AcB₂MoO₆ (space group No. 148) by r2SCAN+U -> magnetic moment 0.30 μB/atom
CaMnO₄₈P₁₂Ti₈ (space group No. 148) by r2SCAN+U -> distance to the next valence band of its spin 0.00 eV, distance to the valence top of the other spin 0.12 eV